amorphous As15Ge6S79 by r²SCAN+rVV10 (remark: a learned potential made the glass) -> ε∞ 5.08, static dielectric constant 6.22
amorphous Zr₀.₅₁Hf₀.₂₉Lu₀.₁₂Ti₀.₀₈O₁.₉₄ by r²SCAN+rVV10 (remark: a learned potential made the glass) -> ε∞ 4.64, static dielectric constant 21.8
amorphous In₀.₀₅Ge₀.₀₉Sb₀.₂₃Se₀.₆₃ by r²SCAN+rVV10 (remark: a learned potential made the glass) -> ε∞ 9.35, static dielectric constant 20.3
amorphous Bi₀.₄₆W₀.₄Te₀.₁₄O₂.₁₇ by r²SCAN+rVV10 (remark: a learned potential made the glass) -> ε∞ 4.24, static dielectric constant 23.0
amorphous Ge₀.₄₂As₀.₂₈Se₀.₃ by r²SCAN+rVV10 (remark: a learned potential made the glass) -> ε∞ 14.9, static dielectric constant 21.8
amorphous Ge₀.₂₈Te₀.₂₃Se₀.₄₉ by r²SCAN+rVV10 (remark: a learned potential made the glass) -> ε∞ 8.41, static dielectric constant 12.8
amorphous Si₀.₁₁As₀.₀₆Se₀.₈₃ by r²SCAN+rVV10 (remark: a learned potential made the glass) -> ε∞ 6.17, static dielectric constant 7.75
amorphous Si₀.₇₄Mg₀.₂P₀.₀₆O₁.₈₃ by r²SCAN+rVV10 (remark: a learned potential made the glass; the cells have voids) -> ε∞ 2.26, static dielectric constant 4.86
amorphous Si₀.₅₆Ca₀.₄₄O₁.₅₆ by r²SCAN+rVV10 (remark: a learned potential made the glass) -> ε∞ 2.56, static dielectric constant 7.91
amorphous SiBOxNy (Si:B = 82:18, O:N = 75:25) by r²SCAN+rVV10 (remark: a learned potential made the glass; the cells have voids) -> ε∞ 2.58, static dielectric constant 4.83
amorphous Ga₀.₂Ge₀.₁₄Si₀.₁₆S₀.₅ by r²SCAN+rVV10 (remark: a learned potential made the glass) -> ε∞ 7.31, static dielectric constant 11.7
amorphous Si₀.₃₃Se₀.₆₇ by r²SCAN+rVV10 (remark: a learned potential made the glass) -> ε∞ 4.53, static dielectric constant 5.88
amorphous C72B28 at 2.901 g/cm³ by r²SCAN+rVV10 (remark: a learned potential made the glass) -> ε∞ 13.3, static dielectric constant 18.3
amorphous In₀.₄₂Zn₀.₃₅Ga₀.₂₃O₁.₃₂ by r²SCAN+rVV10 (remark: a learned potential made the glass) -> ε∞ 4.31, static dielectric constant 14.8
amorphous Zr₀.₅Ti₀.₄Ba₀.₁O₁.₉ by r²SCAN+rVV10 (remark: a learned potential made the glass) -> ε∞ 4.69, static dielectric constant 24.6
amorphous Si₀.₇₈Ge₀.₁₂Al₀.₁O₁.₉₅ by r²SCAN+rVV10 (remark: a learned potential made the glass) -> ε∞ 2.18, static dielectric constant 4.08
amorphous Ta₀.₅₄Al₀.₂₉Ti₀.₁₇O₂.₁₂₅ by r²SCAN+rVV10 (remark: a learned potential made the glass) -> ε∞ 3.99, static dielectric constant 17.0
amorphous Si-H (45 at.% H, balance Si, mass density 1.650 g cm⁻³) by r²SCAN+rVV10 (remark: a learned potential made the glass) -> ε∞ 6.84, static dielectric constant 7.97
amorphous In₀.₇₁Sn₀.₂₉O₁.₆₅ by r²SCAN+rVV10 (remark: a learned potential made the glass) -> ε∞ 4.46, static dielectric constant 15.4
amorphous In₀.₉₁Hf₀.₀₉O₁.₅₄₅ by r²SCAN+rVV10 (remark: a learned potential made the glass) -> ε∞ 4.52, static dielectric constant 18.5
amorphous Si64Al20Ti16 oxide by r²SCAN+rVV10 (remark: a learned potential made the glass) -> ε∞ 2.55, static dielectric constant 5.65
amorphous Sn₀.₇₃Zn₀.₂₇O₁.₇₃ by r²SCAN+rVV10 (remark: a learned potential made the glass) -> ε∞ 4.31, static dielectric constant 15.1
amorphous Al₀.₆₁Mg₀.₃₁Si₀.₀₈O₁.₃₈₅ by r²SCAN+rVV10 (remark: a learned potential made the glass) -> ε∞ 2.78, static dielectric constant 9.10
amorphous SiCaYOxNy (Si:Ca:Y = 66:21:13, O:N = 71:29) by r²SCAN+rVV10 (remark: a learned potential made the glass) -> ε∞ 3.13, static dielectric constant 9.79
amorphous Ge₀.₂₁S₀.₇₉ by r²SCAN+rVV10 (remark: a learned potential made the glass) -> ε∞ 4.36, static dielectric constant 5.42
amorphous SiZrBaOxNy (Si:Zr:Ba = 66:22:12, O:N = 34:66) by r²SCAN+rVV10 (remark: a learned potential made the glass) -> ε∞ 4.19, static dielectric constant 12.7
amorphous Zr₀.₅Bi₀.₂₅W₀.₂₅O₂.₁₂₅ by r²SCAN+rVV10 (remark: a learned potential made the glass) -> ε∞ 4.44, static dielectric constant 22.4
amorphous Ge₀.₂₄As₀.₁Te₀.₄₂Se₀.₂₄ by r²SCAN+rVV10 (remark: a learned potential made the glass) -> ε∞ 11.4, static dielectric constant 19.6
amorphous BAlMgSiOxNy (B:Al:Mg:Si = 54:28:13:5, O:N = 75:25) by r²SCAN+rVV10 (remark: a learned potential made the glass) -> ε∞ 2.78, static dielectric constant 7.08
amorphous Hf43Ta30Lu27 oxide by r²SCAN+rVV10 (remark: a learned potential made the glass) -> ε∞ 4.28, static dielectric constant 20.4
amorphous La50Zr40Hf10 oxide by r²SCAN+rVV10 (remark: a learned potential made the glass) -> ε∞ 4.41, static dielectric constant 24.9
amorphous Si29Te39S32 by r²SCAN+rVV10 (remark: a learned potential made the glass) -> ε∞ 6.16, static dielectric constant 8.06